First-principles data

When monoclinic HfCu2S3 (space group P21/m, monoclinic) is calculated with r²SCAN, the highest polar longitudinal optical phonon frequency is 401 cm^-1.

When monoclinic CaSb2F12 (space group C2, monoclinic) is calculated with r²SCAN and r²SCAN+rVV10, the highest polar longitudinal optical phonon frequency is 724 cm^-1.

When monoclinic GeSi2As3 (space group C2/m, monoclinic) is calculated with r²SCAN and r²SCAN+rVV10, the highest polar longitudinal optical phonon frequency is 448 cm^-1.

We ran r²SCAN on monoclinic Ta2Ca3O8 (space group C2/c, monoclinic) and found that its highest polar longitudinal optical phonon frequency is 789 cm^-1.

When monoclinic NiAg3F6 (space group P21/c, monoclinic) is calculated with r²SCAN+U and HSE06, the highest polar longitudinal optical phonon frequency is 497 cm^-1.

When orthorhombic ZnBaOS (space group Cmcm, orthorhombic) is calculated with r²SCAN, the highest polar longitudinal optical phonon frequency is 634 cm^-1.

We ran r²SCAN on Ag6ZnF8 (space group R-3) and found that its highest polar longitudinal optical phonon frequency is 392 cm^-1.

When hexagonal ScSrSi4N7 (space group P63mc, hexagonal) is calculated with r²SCAN, the highest polar longitudinal optical phonon frequency is 1064 cm^-1.

We ran r²SCAN and r²SCAN+rVV10 on cubic Sr3PN (space group Pm-3m, cubic) and found that its highest polar longitudinal optical phonon frequency is 408 cm^-1.

When orthorhombic GaLaSr2O5 (space group Fmmm, orthorhombic) is calculated with r²SCAN, the highest polar longitudinal optical phonon frequency is 740 cm^-1.

When triclinic MnMgSiO5 (space group P-1, triclinic) is calculated with r²SCAN+U and HSE06, the highest polar longitudinal optical phonon frequency is 1032 cm^-1.

We ran r²SCAN and HSE06 on orthorhombic NbBa3F10 (space group Cmcm, orthorhombic) and found that its highest polar longitudinal optical phonon frequency is 553 cm^-1.